First-principles data

With SCAN, we obtain for an Au substitutional on Ir in CsCl-type IrAl (1-in-16 replacement) (remark: doubtful: it includes the strain energy of another functional's geometry) a ΔE_sub of 2.49 eV.

Calculations on a (110)-oriented tetragonal Al₂SiTe surface [I-42d] (6.3 Å slab) with HSE06 hybrid DFT yield a calculated band gap Eg of 0.49 eV.

With r2SCAN meta-GGA, we obtain for Sr3Pd7Ag2 [C2/m] a cell length a of 9.600 Å, a unit cell dimension b of 5.542 Å and a unit cell dimension c of 9.525 Å.

Calculations on monoclinic Hf₂N₂O [P2₁/m] with HISS yield a calculated band gap Eg of 2.88 eV.